Within RPBE//rev-vdW-DF2, the reaction Rh(acac)(CO)2* → Rh(acac)(CO)* + CO* on Rh(100) (acac: acetylacetonate) is found to have an activation energy from the adsorbed reactant of 0.20 eV and a transition-state energy relative to the gas-phase reactant of -1.12 eV.